Task: estimate the PBEsol on r2SCAN geometries result for Cu_Zr substitutional defect in amorphous Zr61Ni39 (mean over sites) (remark: not checked against measurements; a learned potential made the glass; only 1 site gave a value; sites were chosen for an easy hop of the host's atom).
Answer: hopping barrier to a neighbouring vacant Zr site 0.92 eV

Task: estimate the PBE0-D3(BJ) result for gaseous AuMe3(py) (py: pyridine).
Answer: dipole moment μ 6.01 D, highest occupied molecular orbital (HOMO) energy -5.96 eV, computed E_gap (HOMO-LUMO) 4.12 eV, ZPVE 526.8 kJ mol⁻¹, standard entropy S° at 298 K 472 J/(mol K) and harmonic ν̃ of the most intense IR band 3013 cm⁻¹

Q: What does r²SCAN give for slip by 1/6[11-2] on (111) in cadmium selenide (F-43m) (in the glide set, beside an intrinsic fault, as in twinning) (remark: not checked against measurements)?
A: The unstable stacking energy measured from the perfect lattice, with relaxation only perpendicular to the slip plane is 575 mJ/m², the u_max/u_slip on the γ-line, with relaxation only perpendicular to the slip plane is 0.5, the theoretical shear strength from the maximum slope of the γ-surface slip path, with relaxation only perpendicular to the slip plane is 7.68 GPa and the generalized stacking fault energy (GSFE) at the end of the slip path, referenced to the perfect crystal, relaxed only normal to the fault plane is 1.3 mJ/m².

Q: What does r²SCAN give for a Ga atom (with a share of the trapped electrons; neighbours O at 1.98, 2.04, 2.04 and 2.05 Å; nearest metal Ga at 2.56 Å; 1.64 Å from the defect) at an O vacancy (charge 0; the missing O was bonded to 3 Ga; nearest metals Ga at 1.5 Å, Ga at 1.6 Å, Ga at 2.3 Å, In at 3.1 Å and Ga at 3.4 Å) in amorphous indium-gallium oxide (1:5 In:Ga) (remark: such values missed their lab check; a learned potential made the glass)?
A: The ⁷¹Ga quadrupole coupling constant (C_Q) is -9.5 MHz and the asymmetry parameter η of the electric field gradient tensor is 0.37.

Task: estimate the r2SCAN+rVV10 result for RuO4 on 2×1-reconstructed Si0.5Ge0.5(100) with both atoms of each dimer capped by one Cl (coverage 0.82 per nm², reacted: split into RuO2 (on Ge and Si), O (on Ge and Si) and O (on Si), 2 Ru-O bonds opened) (remark: not checked against measurements; one random arrangement of the alloy; other products may be lower).
Answer: reactive adsorption energy relative to the gas-phase molecule (negative = exothermic) -5.78 eV

Q: What does LAK on r2SCAN geometries give for an In atom (bonded to 5 O; 3.32 Å from the defect) at interstitial H (charge -1; as H on metal; nearest metals In at 1.8 Å, Zn at 2.7 Å, Zn at 2.7 Å, Ga at 2.9 Å and Ga at 3.3 Å) in InGaZnO4 in a low-density amorphous state at 5.24 g/cm³ (remark: such values missed their lab check, which had only other elements; a learned potential made the glass; usually not the lowest form at this charge)?
A: The C_Q(¹¹⁵In) is -189 MHz.

Task: estimate the DD-RSH-CAM result for a K dopant on a Mg site in magnesium oxide (remark: a further charge may be stable; this method missed its lab check).
Answer: most positive stable charge 0.00 e and lower limit of the stable charge states -1 e

Q: What does PBEsol give for aluminum nitride (P63mc) (wurtzite structure, in shear on (10-10) along [0001], other stresses relaxed) (remark: not checked against measurements; in r2SCAN an instability sets in before the peak)?
A: The shear strain (engineering) at peak stress is 29.3 %.

Task: estimate the transition-state theory on HSE06-D3(BJ)//r2SCAN+rVV10 result for the reaction O-H* + GeH4 → O-GeH3* + H2 on a-HfO2 (6.7 OH/nm²) (1.19 nm² cell, gas at 10 Pa) (remark: not checked against measurements; one patch of a glass that a learned potential made).
Answer: Arrhenius activation energy of the gaseous product's desorption step, 250 °C 0.02 eV and common logarithm of k_des in s⁻¹ for the volatile product at 250 °C 12.6

Task: estimate the transition-state theory on optB88-vdW//r2SCAN+rVV10 result for the reaction SiH2Cl2 → SiH2Cl* + Cl* on a-Al2O3 (7.2 OH/nm²) (1.11 nm² cell, gas at 10 Pa) (remark: r2SCAN+rVV10 missed its lab check on sticking probabilities; a product has no bond to the surface, and might desorb; includes a surface proton's move; one patch of a glass that a learned potential made; other bonds change too; the product can fall back, so it assumes a further step that takes 1 s; the slab has a lower form; with estimated vibrations).
Answer: log10(net TOF / s⁻¹) at 150 °C, without competing reactions -4.1, log10(net TOF / s⁻¹) at 250 °C, without competing reactions -6.0, log10(net TOF / s⁻¹) at 350 °C, without competing reactions -7.2 and log10(net TOF / s⁻¹) at 450 °C, without competing reactions -8.1

Task: estimate the r2SCAN+rVV10 result for antipolar orthorhombic (Pbca) ZrO2 with Ti on 6.25% of the cation sites (clamped to the polar phase's (001) plane at -1% biaxial strain, in its own lowest orientation, one quasi-random Zr30Ti2O64 cell).
Answer: effective coordination number of titanium 6.4, d_mean(Ti), bond length 2.041 Å, effective coordination number of zirconium 6.8, d_mean(Zr), bond length 2.142 Å, effective coordination number of oxygen 3.4 and d_mean(O), bond length 2.132 Å

Q: What does DD-RSH-CAM give for Si at an interstitial site in alpha-arsenic telluride (C2/m) (remark: the guest may have taken a host atom's site)?
A: The nearest-neighbor Si-As distance (charge state 0) is 2.40 Å.

Q: What does ωB97X-D3(BJ) give for gaseous AsMe2(NHMe) (name: dimethyl(methylamino)arsine)?
A: The centre-to-ligand As–C distance is 1.961 Å, the d(As–N) is 1.847 Å, the carbon–arsenic–carbon angle is 96 deg, the smallest C–As–N bond angle is 98 deg and the largest angle subtended at As by C and N is 102 deg.

Q: What does harmonic transition-state theory on r2SCAN+rVV10//rev-vdW-DF2 give for the reaction Al(C2H5)(CH3)* → Al(C2H5)* + CH3* on Al-terminated Al3Ti(110) (remark: the same calculation in rev-vdW-DF2 missed its lab check on barriers; no saddle, as the path falls straight to the products)?
A: The log10 k_fwd (s⁻¹) at 200 °C is 11.9, the log10 k_fwd (s⁻¹) at 300 °C is 12.0, the log10 k_fwd (s⁻¹) at 400 °C is 12.0 and the log10 of the site-normalized backward rate constant in s⁻¹ at unit coverages, 300 °C is 12.0.

Task: estimate the ωB97M-V/SMD//B3LYP-D4 result for the third intermediate in the aqueous cleavage of the Si-O bond of SiF3-OPO(OH)2 (a cluster model of phosphosilicate glass) by F⁻ (3 further explicit waters, etchant at 1 mol/L, associative path; at this point: adduct).
Answer: Wiberg bond order (WBO) of the silicon–oxygen bond to the leaving group 0.44, IAO charge on the central Si atom 1.96 e and partial charge on the leaving oxygen from intrinsic atomic orbital analysis -0.96 e

Task: estimate the scalar-relativistic PBE0 result for an isolated neutral Ni–I atom pair (lowest electronic state found, relative to the separate atoms) (remark: not checked against measurements).
Answer: interatomic potential at 1.3 Å 37.97 eV, interatomic potential at 1.4 Å 23.34 eV, interatomic potential at 1.5 Å 13.88 eV, interatomic potential at 1.6 Å 7.686 eV, interatomic potential at 1.8 Å 0.951 eV and interatomic potential at 2 Å -1.929 eV

Task: estimate the rev-vdW-DF2 result for Al/Co-terminated CoAl(110) with adsorbed Co(CH2CHCH2)(CO)3 (remark: this method missed its lab check on binding energies).
Answer: Gibbs free energy change on adsorption (harmonic) at 200 °C and 10 Pa 0.70 eV, Gibbs free energy change on adsorption (harmonic) at 300 °C and 10 Pa 0.98 eV and Gibbs free energy change on adsorption (harmonic) at 400 °C and 10 Pa 1.27 eV

Task: estimate the HSE06 result for a Cr dopant on a Cu site in cuprite cuprous oxide (with the pure elements as reservoirs) (remark: a hybrid suits this metal reservoir poorly; not checked against measurements).
Answer: formation energy for EF in the middle of the band gap -0.59 eV, defect charge state q (EF at midgap) 0.00 e, E_f(q = +1, EF = E_VBM) -1.39 eV and E_f(q = 0, EF = E_VBM) -0.59 eV

Q: What does ωB97M-V//ωB97X-D3(BJ) give for the gas-phase dissociation ZrCl3(NHtBu)⁻ → ZrCl3 + NHtBu⁻ (remark: not checked against measurements)?
A: The reaction energy for dissociation at 0 K is 4.50 eV.

Task: estimate the r2SCAN+rVV10 result for the reaction ScCl2* + F* → Sc vacancy + ScFCl2(g) at a top Sc atom (originally bonded to 5 F) on fivefold site of ScF3(100) (1.62 nm² cell) (remark: not checked against measurements; a state may be metastable; the vacancy's form may be peculiar to r2SCAN+rVV10).
Answer: desorption energy of the etching product 5.30 eV

Task: estimate the transition-state theory on r2SCAN+rVV10 result for the reaction Hf(OiPr)4 → C12H27HfO4* + H* (by C-H scission, on the surface's metal atoms; Hf(OiPr)4 = tetraisopropoxohafnium) on clean TiN(100) (1.78 nm² cell, gas at 10 Pa) (remark: this method missed its lab check on sticking probabilities; assumes that the H is carried off).
Answer: log10(net TOF / s⁻¹) at 150 °C, without competing reactions -7.5, log10(net TOF / s⁻¹) at 250 °C, without competing reactions -3.7, log10(net TOF / s⁻¹) at 350 °C, without competing reactions -1.1 and log10(net TOF / s⁻¹) at 450 °C, without competing reactions 0.8

Task: estimate the HISS result for Al at an interstitial site in silicon (net spin 1 μB at charge +2 and 0 μB at charge +1) (remark: such values missed their lab check).
Answer: 0 K emission peak width (FWHM) for capture of a CBM electron by the +2 charge state 0.05 eV and emission FWHM at 0 K for hole capture in charge state +1 0.05 eV

Task: estimate the scalar-relativistic Hartree-Fock result for an isolated neutral Ga–Hg atom pair (lowest electronic state found, relative to the separate atoms) (remark: not checked against measurements).
Answer: interatomic potential at 2.4 Å 0.789 eV and interatomic potential at 2.6 Å 0.399 eV

Task: estimate the rev-vdW-DF2 result for HfCp2Cl2 adsorbed on bare W(110) (coverage 0.88 per nm², reacted: split into HfC10H9Cl (on W), H (on W) and Cl (on W), 1 Hf-Cl and 1 C-H bonds opened) (remark: the same calculation in r2SCAN+rVV10 missed its lab check; other products may be lower).
Answer: reactive adsorption energy relative to the gas-phase molecule (negative = exothermic) -3.53 eV

Q: What does r²SCAN give for polar orthorhombic (Pca2_1) ZrO2, Ga on 6.25% of cation sites, Sc on 6.25% of cation sites, compensating O vacancies on 3.12% of O sites (stress-free, one quasi-random Zr28Ga2Sc2O62 cell, single domain, axis 1 the long one and 3 along the polarization as counted from fluorite) (remark: not checked against measurements; the polar phase is strongly distorted)?
A: The elastic stiffness constant C11 is 281 GPa, the elastic stiffness constant C22 is 371 GPa, the elastic stiffness constant C33 is 371 GPa, the elastic stiffness constant C23 is 131 GPa, the elastic stiffness constant C13 is 97 GPa and the elastic stiffness constant C12 is 125 GPa.

Q: What does RPA@PBEsol on r2SCAN+rVV10 geometries give for monolayer MoSe2 capped with one layer of H-WSTe (inner S, central W, outer Te) in the AbA CbC arrangement (sites lettered from the bottom, anions in capitals, strained to a common lattice) (remark: not checked against measurements; sensitive to the layer spacing, which this method didn't relax)?
A: The relative stacking energy (AbA BaB set to zero) is 11.49 meV per unit cell.

Q: What does r2SCAN+rVV10 on rev-vdW-DF2 geometries give for one Nb atom on a free-standing trigonal-prismatic (1H) NbS2 monolayer missing one S atom from its upper face (remark: this method missed its lab check; noisy, as this method makes the sheet falsely magnetic)?
A: The binding energy at the global-minimum site with respect to the free atom, positive if bound is 6.25 eV, the ETS − E_free atom for penetration through the sheet is -4.39 eV, the ΔE at the most stable site, relative to an adatom on the defect-free sheet is 0.11 eV and the transition-state energy for passing through the sheet, relative to an adatom on the pristine sheet is 1.97 eV.

Q: What does ωB97M-V/C-PCM//B3LYP-D4 give for aqueous-phase scission by HF of the phosphorus–oxygen bond in PO(OH)2-OPO(OH)2 (a cluster representing phosphorus-doped silica glass) (3 further explicit waters, etchant at 1 mol/L, associative path) (remark: this method missed its lab check; in ωB97M-V/SMD it lies below a neighboring minimum, so is no barrier from that side)?
A: The G(TS2) − G(separated reactants) for H transfer at 25 °C is 45.0 kJ mol⁻¹.

Q: What does HSE06 (partly with r2SCAN force constants) + T-matrix give for Pd on C's site in C (Fd-3m) (charge +1, 1 unpaired electron) (remark: not checked against measurements; leaves out scattering by the defect's spin or reorientation; rough, as its spin state depends on the k-points)?
A: The resonance frequency for phonon scattering is 4.4 THz.

Q: What does DD-RSH-CAM give for a Bi dopant on an In site in indium phosphide?
A: The emission FWHM at room temperature for hole capture in charge state 0 is 0.24 eV.

Task: estimate the r2SCAN on r2SCAN+rVV10 geometries result for a free-standing (111) film of 5 cation layers cut from monoclinic (P21/c) ZrO2 (with 4 × (O replaced by NH) on each face per 49 Å² cell) (remark: not checked against measurements; sensitive to the arrangement of H).
Answer: magnitude of the vacuum-level step across the film 0.00 eV

Q: What does HSE06 on r2SCAN geometries give for an In atom (bonded to 5 O; 2.60 Å from the defect) at interstitial H (charge -1; as H on metal; nearest metals Zn at 1.5 Å, Ga at 2.1 Å, In at 2.6 Å, In at 3.2 Å and Ga at 3.5 Å) in a-InGaZnO (In:Ga:Zn = 2:1:1) (remark: such values missed their lab check, which had only other elements; a learned potential made the glass; usually not the lowest form at this charge)?
A: The C_Q(¹¹⁵In) is -243 MHz.